Simulation summary

Cu2 Ge1 Mg1 Te4 [No. 121] by LDA → theoretical band gap 0.00 eV
Al1 B1 Ga1 N3 [No. 44] by PBEsol+D3(BJ)-ATM → energy of formation -0.90 eV per atom
MgZn2S3 [P3m1] by PBEsol → mean electron mass 0.19 electron masses
Al1 Au1 S2 [No. 166] by HSE06+BSE → refractive index at 589 nm with excitons 3.059